DFT results

According to HSE06, Ag2CaSnCl6 [R3, No. 146] has an elastic constant C33 of 34.91 GPa, an elastic constant C44 of 7.66 GPa, a Poisson's ratio (Hill average) of 0.386, a longitudinal speed of sound in a polycrystal of 3.237 km/s, a transverse speed of sound in a polycrystal of 1.393 km/s and an elastic Debye temperature of 155.7 K.

At the LDA level, ScBrI2 [Cm, No. 8] (remark: doubtful) shows a mean electron mass of 3.44 electron masses.

At the PET-OMat-S (machine-learned potential) level, La2Zn2AsP [C2/m] shows a transverse speed of sound in a polycrystal of 2.552 km/s and an elastic Debye temperature of 301.2 K.

According to r2SCAN, CoPdAg2In [P3m1, No. 156] has a net moment of 0.42 μB per atom.

According to PBEsol+DMFT, L10 NiPd [P4/mmm] has a calculated band gap of 0.00 eV.

According to HSE06, ScZrRhCu [F-43m, No. 216] (+0.75% biaxial strain in the (001) plane) (remark: without LO-TO splitting) has a top optical phonon of 239 cm⁻¹.

At the r2SCAN level, Cs2PbS2O8 [R-3m, No. 166] (remark: doubtful: two programs disagree under PBEsol) shows a lattice constant c of 23.19 Å.

According to BEEF-vdW, ScMo2B4 [Immm, No. 71] has an energy of formation of -0.68 eV per atom.